Computed values

| crystal | system | theory | remark | areal density of Hf(film)–Hf(electrode) contacts [per nm²] | closest-contact distance d_min from film-side Hf to electrode-side Hf [Å] | mean interatomic distance for film–electrode Hf···Hf contacts [Å] |
|---|---|---|---|---|---|---|
| zero-bias MIM junction of FE Hf₀.₅Zr₀.₅O₂(001) (Pca2_1) with Hf(0001) on both sides | 8 cation planes thick, ordered alloy, hcp Hf strained to fit the film, abrupt single-domain model, polarization counted from cubic fluorite, at the interface that the polarization points toward | r2SCAN+rVV10 | not checked against measurements; the electrode is strained by up to 5.1% | 15.1 | 2.99 | 3.45 |